First-principles data

Compound	Symmetry	Method	Result
Sc2VO5 (scandium vanadium oxide)	C2, no. 5	r2SCAN+U	effective mass of holes in the b direction 39 m_e
Li2TaNbS4	P-6m2	r2SCAN meta-GGA	basal-plane hole effective mass 0.57 m_e; c-axis hole mass mh,c 0.67 m_e
C20H16Cl2O4	P-1, no. 2	r2SCAN+rVV10	hole effective mass at 10° from the a axis 9.6 m_e; hole effective mass at 11° from the normal to the ac plane 22 m_e
Y3GaO6 (yttrium gallium oxide)	Cmc21, no. 36	r2SCAN meta-GGA	c-axis hole mass mh,c 0.84 m_e; effective mass of holes in the b direction 10 m_e; effective hole mass parallel to a 16 m_e
Cs3Er2YS6 (cesium erbium yttrium sulfide)	C2/m, no. 12	r2SCAN+rVV10	effective mass of holes in the b direction 0.70 m_e; effective hole mass parallel to a 0.70 m_e; effective mass of holes along c* 4.9 m_e
Fe(SO4)F	P-1	r2SCAN+U	hole mass 21° off [1−1−1] 2.5 m_e; hole mass 10° off [110] 5.3 m_e; hole mass 13° off [01−1] 15 m_e
Tl3Tb2YTe6 (thallium terbium yttrium telluride)	C2/m, no. 12	r2SCAN+rVV10	effective mass of holes along c* 0.16 m_e; effective hole mass parallel to a 0.27 m_e; effective mass of holes in the b direction 0.27 m_e
orthorhombic Cr2Mo3O12	Pbcn, no. 60	r2SCAN+U	effective mass of holes in the b direction 28 m_e; effective hole mass parallel to a 46 m_e; c-axis hole mass mh,c 50 m_e
KLaPo2	R-3m, no. 166	r2SCAN+rVV10	basal-plane hole effective mass 0.51 m_e; c-axis hole mass mh,c 2.0 m_e
C2H5K2NO5S2	P21/c, no. 14	r2SCAN+rVV10	effective mass of holes in the b direction 20 m_e; hole mass 16° off [10−1] 20 m_e; m*h (∥ [101]) 25 m_e
Fr2K4Zn2O5 (francium potassium zinc oxide)	C2/m, no. 12	r2SCAN meta-GGA	hole mass 7° off [10−1] 16 m_e
SbBr3	Pnma, no. 62	r2SCAN+rVV10	c-axis hole mass mh,c 1.4 m_e; effective mass of holes in the b direction 1.5 m_e; effective hole mass parallel to a 4.8 m_e
BaGd2NiO5 (barium gadolinium nickel oxide)	Immm, no. 71	r2SCAN+U	effective hole mass parallel to a 0.75 m_e; c-axis hole mass mh,c 3.3 m_e; effective mass of holes in the b direction 8.3 m_e
C8H9BO5	P-1, no. 2	r2SCAN+rVV10	effective hole mass parallel to a 1.2 m_e; hole mass 9° off the ab-plane normal 16 m_e
AgInGeS4	I-4	r2SCAN meta-GGA	basal-plane hole effective mass 1.6 m_e; c-axis hole mass mh,c 3.8 m_e
SrWF6 (strontium tungsten fluoride)	P-1, no. 2	r2SCAN+U	hole mass 12° off [01−1] 32 m_e
C15H14N2O6	P-1	r2SCAN+rVV10	hole mass 12° off [1−10] 4.3 m_e; hole effective mass at 19° from the a axis 9.7 m_e; hole mass 7° off the ab-plane normal 43 m_e
Li2CoCrS4 (lithium cobalt chromium sulfide)	C2/m, no. 12	r2SCAN meta-GGA	hole effective mass mh* at 4° from [001] 2.1 m_e; effective mass of holes in the b direction 2.9 m_e; valence-band hole effective mass at an angle of 4° to the reciprocal axis a* 6.3 m_e
Cs3Sr2CaBr9 (cesium strontium calcium bromide)	P-3m1, no. 164	r2SCAN+rVV10	basal-plane hole effective mass 2.1 m_e; c-axis hole mass mh,c 2.1 m_e
Ca2ZnWN4 (calcium zinc tungsten nitride)	Pmn21, no. 31	r2SCAN meta-GGA	effective mass of holes in the b direction 3.2 m_e; c-axis hole mass mh,c 7.3 m_e; effective hole mass parallel to a 7.7 m_e
Rb2PuI2Cl4	C2/m, no. 12	r2SCAN+rVV10	hole mass 21° off the ab-plane normal 1.5 m_e; effective mass of holes in the b direction 5.7 m_e
Ba2GeBr6	P21/c, no. 14	r2SCAN+rVV10	hole effective mass mh* at 6° from [001] 1.3 m_e; valence-band hole effective mass at an angle of 6° to the reciprocal axis a* 2.2 m_e; effective mass of holes in the b direction 2.5 m_e
Cs3Rb4AgF8	C2/m	r2SCAN meta-GGA	c-axis hole mass mh,c 34 m_e; effective mass of holes in the b direction 34 m_e
C17H18O5	C2, no. 5	r2SCAN+rVV10	hole effective mass mh* at 3° from [001] 44 m_e